Simulation summary

Nb2OF8 [P2/c], interstitial H | HSE06 | ε(+/0) − E_v: 5.03 eV | E_c − ε(+/0): 1.35 eV | ε(0/−) − E_v: 5.79 eV | E_c − ε(0/−): 0.59 eV